Simulation summary

| formula | space group | method | bulk modulus K [GPa] | lab value |
|---|---|---|---|---|
| CsAg3Hg2SnAs4Se12 | P1 | r2SCAN+rVV10 | 26 | - |
| Nb5TcNi2B6 | Cm | DFT (PBEsol) | 283 | - |
| ScV(BO3)2 | R-3 | r2SCAN meta-GGA | 190 | - |
| CdMnFe4O8 | F-43m | r2SCAN+U | 172 | - |
| alpha-Ta2C | - | r2SCAN meta-GGA | 273 | - |
| TlSbS2 | P-1 | r2SCAN meta-GGA | 19 | - |
| Zr2N | P-3m1 | r2SCAN meta-GGA | 159 | - |
| BaIn4Se7 | Pmn2_1 | r2SCAN meta-GGA | 17 | - |
| Ba4CaTiNb2O12 | Fd-3m | r2SCAN meta-GGA | 142 | - |
| ZrAsTe | P4/nmm | r2SCAN+D4 | 41 | - |
| La2BiSbO4Se2 | Amm2 | r2SCAN meta-GGA | 81 | - |
| ScTi2N3 | C2/m | r2SCAN meta-GGA | 267 | - |
| Ti2O3 | C2/c | r2SCAN+U | 180 | Ti2O3 (α-Al2O3 type, R-3c): bulk modulus = 207.63 GPa (296 K, adiabatic, Hill average of single-crystal constants, ultrasonic pulse) |
| Y3VO6 | R-3 | r2SCAN+U | 159 | - |
| PtSnO4 | P2/m | r2SCAN meta-GGA | 214 | - |
| ScNbSe2 | P-6m2 | r2SCAN meta-GGA | 117 | - |